Computed values

Formula & System & Theory & Result \\
\hline
wurtzite GaN & Li_i, defect charge of +1 & hybrid DFT (HSE06) & on-site force constant of Li (softest direction) 5.8 eV/Å²; on-site force constant of Li (intermediate direction) 8.8 eV/Å²; on-site force constant of Li (stiffest direction) 8.8 eV/Å² \\
diamond cubic Si & Li_i, defect charge of +1 & DFT (r2SCAN) & on-site force constant of Li (in any direction) 4.2 eV/Å² \\